r2SCAN+rVV10 run on Y3PTe2 (space group C2/m) finished: unscreened free-carrier plasma energy ħω_p = 3.49 eV, minimum unscreened plasma energy over polarizations = 2.63 eV, lowest plasmon frequency = 16.17 eV, opaque-surface solar absorptance α_sol = 60 %, T_vis of a 10 nm film = 61 %, width of the hyperbolic frequency range = 0.31 eV
r2SCAN+rVV10 run on Ba3 Bi2 S7 (space group C2/m, No. 12) finished: energy above hull (E_hull) = 0.0 meV per atom, cohesive energy E_c = 4.24 eV/atom, crystallographic density D_x = 5.05 g/cm3, formation energy with SOC = -1.423 eV/atom